| Formula | Symmetry | System | Functional | Result |
|---|---|---|---|---|
| Mg₄LaY | F-43m, No. 216 | Hf_Y center, site fraction 1/8 | hybrid DFT (HSE06) | mean density of states in a window of roughly ±0.4 eV centred on EF 0.812 states/eV per atom |
| La₆RhZn₂ | P-62m, No. 189 | neutral Rh_Zn center, periodic cell with 27 atoms | vdW-DF2 | mean density of states in a window of roughly ±0.4 eV centred on EF 1.258 states/eV per atom |
| HfV₃Al₂C₂ | P3m1, No. 156 | Mo_V center (site 3 of 3), site fraction 1/12 | SOGGA11 | mean density of states in a window of roughly ±0.4 eV centred on EF 0.579 states/eV per atom |
| Ta₅NbN₃ | R3, No. 146 | neutral V_Nb center, periodic cell with 36 atoms | DFT-PBEsol | mean density of states in a window of roughly ±0.4 eV centred on EF 0.385 states/eV per atom |
| Rh₇Pt | Fm-3m, No. 225 | Ag_Pt center, site fraction 1/4 | hybrid DFT (HSE06) | mean density of states in a window of roughly ±0.4 eV centred on EF 0.924 states/eV per atom |
| Mn₃Fe₂Ge₃ | P6₃/mcm, No. 193 | Os_Fe center, site fraction 1/8 | DFT (r2SCAN) | mean density of states in a window of roughly ±0.4 eV centred on EF 0.475 states/eV per atom; spin polarization near EF -29.09 %; M_tot per cell 56.63 Bohr magnetons; highest spin magnetic moment among all atomic sites 3.595 Bohr magnetons |
| SrZn4Si3 | P4/mmm | - | DFT (r2SCAN) | mean density of states in a window of roughly ±0.4 eV centred on EF 0.200 states/eV per atom |
| B2 CoFe | Pm-3m, No. 221 | Sc_Co center, 12.5% Sc doping | TPSS | mean density of states in a window of roughly ±0.4 eV centred on EF 0.705 states/eV per atom; spin polarization near EF -52.96 %; M_tot per cell 32.6 Bohr magnetons; highest spin magnetic moment among all atomic sites 2.628 Bohr magnetons |